- diffusion of the interstitial O along the Σ3 (112)[1-10] symmetric tilt grain boundary in L12 Al3Sc: r²SCAN (remark: not checked against measurements) segregation energy of the defect from the Al3Sc lattice interior (negative = trapped at the boundary) -1.23 eV